First-principles data

Task: estimate the PBEsol on r2SCAN+rVV10 geometries result for an M-phase (P21/c) Hf0.5Zr0.5O2 (101) film with 7 layers of metal ions and vacuum on both sides (interleaved Hf and Zr atomic planes, adsorbate-free) (remark: not checked against measurements).
Answer: specific surface energy (mean of both faces) 1.7 J/m², energy above the bulk monoclinic (P21/c) polymorph 617.8 meV per cation and abs. face-to-face vacuum-level offset 0.02 eV

Q: What does r2SCAN+rVV10 give for a slab model of the orthorhombic Pca21 HfO2 (110) surface (free-standing, 12 cation layers) (uncapped clean surfaces, c-axis polar) (remark: not checked against measurements)?
A: The specific surface energy (mean of both faces) is 2.1 J/m², the energy above the bulk monoclinic (P21/c) polymorph is 439.0 meV per cation, the total energy of the corresponding bulk phase relative to the bulk m-phase (P21/c) is 44.8 meV per cation and the abs. face-to-face vacuum-level offset is 0.01 eV.